Computed values

* Pb2Rh2O7 (Fd-3m): r²SCAN cell volume per atom 12.0 Å3/atom
* Li2TaNbO4 (P-6m2): r²SCAN cell volume per atom 9.5 Å3/atom
* monoclinic Mo2O3N (P2_1, No. 4): r²SCAN cell volume per atom 11.1 Å3/atom
* monoclinic Cs4MgBi2 (P2_1/c, No. 14): r²SCAN cell volume per atom 53.8 Å3/atom
* YbMg2Nb6O11 (P-3m1): r²SCAN cell volume per atom 12.3 Å3/atom
* tetragonal Sr4PtAs2 (I-42d, No. 122): HSE06 cell volume per atom 29.9 Å3/atom
* monoclinic Sr2YBiO6 (P2_1/c, No. 14): r²SCAN cell volume per atom 14.9 Å3/atom
* KCdInSe3 (Cc): r²SCAN+rVV10 cell volume per atom 30.0 Å3/atom